Simulation summary

SrYAgTe3 (#11) by r2SCAN+rVV10 → rms displacement at 298 K (Y, a) 0.104 Å, rms displacement at 298 K (Y, b) 0.095 Å, rms displacement at 298 K (Y, c) 0.109 Å, rms displacement at 298 K (Te, a) 0.113 Å, rms displacement at 298 K (Te, b) 0.101 Å, rms displacement at 298 K (Te, c) 0.106 Å